Calculations on a boron–hydrogen defect pair (B_In–H_i) in ZB InP (charge 0, spin 1/2, about C3v symmetry, nucleus: In with 4 P at 2.55 to 2.56 Å, 6.29 Å from the atom with the most spin, mean of 3 alike) with DD-PBE0 on HSE06 geometries (remark: this charge is never the stable one; the isotropic part lacks core polarization) yield a ¹¹⁵In isotropic hyperfine constant of 31.9 MHz and an anisotropic ¹¹⁵In hyperfine interaction constant b (A∥ = a + 2b) of 3.16 MHz.
Calculations on an aluminum–gallium defect pair (Al_In–Ga_In) in c-In2O3 (charge +1, spin 1/2, on the In site with 6 O at a mean 2.18 Å and the In site with 6 O at a mean 2.19 Å, about C1 symmetry, nucleus: In with 6 O at 2.12 to 2.22 Å, 2.22 Å from the atom with the most spin) with r²SCAN on HSE06 geometries (remark: the isotropic part lacks core polarization) yield a ¹¹⁵In isotropic hyperfine constant of -105 MHz and an anisotropic ¹¹⁵In hyperfine interaction constant b (A∥ = a + 2b) of -3.02 MHz.